Computed values

| Formula | Symmetry | System | Theory | Remark | Result |
|---|---|---|---|---|---|
| orthorhombic Si₆SnC₂Ge₃ | Fmm2 | - | GFN1-xTB (tight binding) | - | bulk modulus 92 GPa |
| tetragonal intermetallic TiAg | P4/mmm | - | hybrid DFT (HSE06) | without LO-TO splitting | highest zone-center phonon frequency 212 cm⁻¹ |
| monoclinic Nb₃SeO₈ | C2/m | - | rVV10 | - | lowest optical phonon at the zone centre (negative if imaginary) -326.8 cm⁻¹ |
| trigonal magnesium cadmium tin sulfide MgCdSnS₃ | P3m1 | +0.5% biaxial strain in the (11-20) plane | DFT (r2SCAN) | - | calculated smallest direct gap 1.578 eV |
| hexagonal Ti₂NbC₂Si | P6₃mc | - | hybrid DFT (HSE06) | - | density of states within about 0.4 eV of the Fermi level 0.247 states/eV per atom |
| monoclinic magnesium vanadium oxide MgVO₂ | C2/m | +1% uniaxial strain along [100] | MGGAC | - | net magnetic moment 0.00 μB per atom |
| tetragonal gadolinium vanadium oxide GdVO₄ | I4₁/a | - | DFT (r2SCAN) | - | largest spin moment on one atom 6.943 μB |
| Ba2Se5S | C2 | - | DFT (r2SCAN) | - | mean distance from S to its nearest neighbour 2.238 Å; mean distance from Se to its nearest neighbour 2.318 Å |
| Ti2MoTe6 | C2/m | - | r2SCAN+rVV10 | - | mean distance from Ti to its 8 nearest neighbours 2.952 Å |
| RbK3S2 | P-4m2 | - | DD-RSH-CAM | - | calculated smallest direct gap 4.442 eV |
| CuHg2AlSe2S2 | Fmm2 | - | DFT (LDA) | doubtful: it includes the strain energy of another functional's geometry | energy of mixing from CuHg2AlS4 and CuHg2AlSe4 in the I-42m structure 6.744 meV/atom |
| monoclinic Li₃PTeSe₃ | Cm | - | optB88-vdW | - | lowest optical phonon at the zone centre (negative if imaginary) 32.87 cm⁻¹ |